| Formula | Space group | Case | Theory | Remark | Result | experiment |
|---|---|---|---|---|---|---|
| K2InSbI6 | R3 | - | HSE06 hybrid DFT | - | density 3.797 g/cm³; mean distance to the nearest neighbour 3.174 Å; lattice constant a 8.556 Å; lattice constant c 22.27 Å; mean distance from the Sb site to its 6 nearest neighbours 3.031 Å | - |
| MgNa2SnSe4 | I-4 | - | GGA-PBEsol | - | volume 28.7 Å³ per atom | - |
| Zr3O | P6322 | (0001) plane strained biaxially by +1%, remaining dimensions unchanged | optB86b-vdW | - | density of states within about 0.2 eV of the Fermi level 0.734 states/eV per atom | - |
| Ba2IrNiCd4 | Amm2 | - | GGA-PBEsol | - | volume 24.3 Å³ per atom | - |
| Hf4CO | Cmmm | - | MS-B86bl | - | density of states within about 0.2 eV of the Fermi level 0.445 states/eV per atom | - |
| Zr4N2O5 | I4cm | under biaxial strain of +1% in the (110) plane | GGA-PBEsol | - | volume 11.9 Å³ per atom | - |
| In3Al2BP6 | P3m1 | at 4.5 GPa | r2SCAN+D3(BJ) | doubtful: the gap is so narrow that the bands may be crossed or inverted | computed smallest direct gap 0.118 eV | - |
| C4H20B4Cl2N2O6 | P-1 | [010] axis strained uniaxially by +0.8% | HSE06+D3 | - | lattice constant a 5.243 Å; lattice constant b 8.628 Å; lattice constant c 9.163 Å; density 1.411 g/cm³; mean distance to the nearest neighbour 1.152 Å; shortest distance from H to its first shell of neighbours 0.982 Å | - |
| PbMn2F6 | P-31m | - | r2SCAN meta-GGA | doubtful | hole mass (harmonic mean over directions) 3.165 m_e | - |
| LaMnGe | P4/nmm | [001] axis strained uniaxially by -2% | r2SCAN+SOC | - | net magnetic moment 1.11 μB per atom | - |
| FrKNaSb | P-3m1 | - | r2SCAN meta-GGA | - | volume 43.6 Å³ per atom | - |
| Na2CdSiSe4 | I-42m | - | GGA-PBEsol | - | onset of strong absorption (10 per μm) 2.706 eV; reflectance at 589 nm 21.99 %; refractive index at 589 nm 2.757; extinction coefficient at 589 nm 0.147; refractive index at 193 nm 2.168; extinction coefficient at 193 nm 1.634 | - |
| yttrium trihydride | Pmmn | - | HSE06 hybrid DFT | - | computed smallest direct gap 1.946 eV; hole mass (harmonic mean over directions) 0.453 m_e | YH3 (P-3c1): band gap 2.45 eV |
| ZrTi4Co | P4/mmm | - | LDA (VWN) | - | computed band gap 0.00 eV | - |
| VMnAl2 | P4/mmm | - | r2SCAN meta-GGA | doubtful | elastic constant C33 208.7 GPa; elastic constant C44 124.6 GPa; orbital moment of the most magnetic element 0.017 μB; Poisson's ratio (Hill average) 0.220; longitudinal speed of sound in a polycrystal 7.137 km/s; transverse speed of sound in a polycrystal 4.278 km/s | - |
| K2CuAuCl6 | I4/mmm | +0.5% biaxial strain in the (001) plane | HSE06 hybrid DFT | - | lattice constant a 7.204 Å; lattice constant c 10.66 Å; density 3.311 g/cm³; mean distance to the nearest neighbour 2.531 Å; shortest distance from K to its first shell of neighbours 3.638 Å; longest distance from K to its first shell of neighbours 3.693 Å | - |
| Ba3FeSn2O9 | P-3m1 | - | r2SCAN meta-GGA | - | lattice constant a 5.760 Å; lattice constant c 7.068 Å; density 6.943 g/cm³; mean distance to the nearest neighbour 2.177 Å; shortest distance from O to its first shell of neighbours 1.974 Å; longest distance from O to its first shell of neighbours 2.086 Å | - |
| PbSiC2 | Pmm2 | - | r2SCAN meta-GGA | doubtful | mean Fermi velocity 7.162 10⁵ m/s | - |
| Na3BiAs6Se12 | P-3 | - | PET-OMat-S (machine-learned potential) | without LO-TO splitting | highest zone-center phonon frequency 269 cm⁻¹ | - |
| FeNi6 | R-3m | - | EAM (force field) | - | volume 11.0 Å³ per atom | - |
| SrCd3Ga2 | P6/mmm | - | PET-OMat-S (machine-learned potential) | doubtful: it relaxed to a cell whose proportions differ from the given one's by over 8% | bulk modulus 38 GPa | - |
| defect chalcopyrite cadmium aluminum selenide | I-4 | - | GGA-PBEsol | - | mean electron effective mass 0.18 electron masses | - |
| Ge3Si3C4 | Imm2 | +0.75% shear strain between [010] and [100] | OFR2 | - | reflectance at 589 nm 22.52 %; refractive index at 589 nm 2.754; extinction coefficient at 589 nm 0.355; refractive index at 193 nm 2.482; extinction coefficient at 193 nm 2.827 | - |
| ErIrSi3 | I4mm | [001] axis strained uniaxially by +0.8% | GGA-PBEsol | - | net magnetic moment 0.50 μB per atom | - |
| BaV3O8 | C2/m | (001) plane strained biaxially by +2%, remaining dimensions unchanged | BEEF-vdW | doubtful: the average over energy may be far from the value at the Fermi level itself, and can even change the other way | density of states within about 0.4 eV of the Fermi level 0.280 states/eV per atom | - |
| CoNi5O8 | F-43m | -2% biaxial strain in the (111) plane | CHGNet 0.3.0 (machine-learned potential) | - | volume 10.0 Å³ per atom | - |
| Hg2GeSe4 | I-42m | - | GGA-PBEsol | - | hole mass (harmonic mean over directions) 0.160 m_e; median energy of the optical transitions 3.378 eV | - |
| VCo2 | Immm | fixed VPt2 cell | PET-OMat-S (machine-learned potential) | - | shear modulus (Hill average) 43.06 GPa; Young's modulus (Hill average) 112.7 GPa; Poisson's ratio (Hill average) 0.309; longitudinal speed of sound in a polycrystal 4.951 km/s; transverse speed of sound in a polycrystal 2.603 km/s; elastic Debye temperature 353.7 K | - |
| Mn3Fe7Co2Pd2 | P4mm | fixed Mn3Fe7Pt2Pd2 cell | GGA-PBEsol | doubtful: the cells may be in different spin or electronic states, so their differences needn't come from the stated change | mean distance to the nearest neighbour 2.550 Å | - |
| TaTiMoPd | P4mm | - | mBEEF | - | density of states within about 0.2 eV of the Fermi level 0.719 states/eV per atom; mean Fermi velocity 3.634 10⁵ m/s | - |
| Bi2Ge2Se7 | C2/m | - | MACE-MPA-0 (machine-learned potential) | - | lowest optical phonon at the zone centre (negative if imaginary) -97.28 cm⁻¹ | - |
| MoNi7 | Fm-3m | - | HSE06 hybrid DFT | - | computed band gap 0.00 eV | - |